Calculations on rhombohedral BaSr2Si3O9 (#160) with PBEsol+D3 yield a CBM effective mass of 0.42 m₀.
Calculations on sulfur-site iodine (I_S) (site 3 of 3) in monoclinic dicopper tin trisulfide (1 out of 18) with PBEsol (remark: doubtful: it includes the strain energy of another functional's geometry) yield a ΔE_sub of 0.70 eV.
Calculations on a tetragonal intermetallic MoPt3Cu2(110) slab (#123) (t_film = 11.7 Å) with HISS yield an electron work function of 4.99 eV.
Calculations on monoclinic BiAlB2O6 (#5) with PBEsol yield an enthalpy of formation of -2.35 eV atom⁻¹.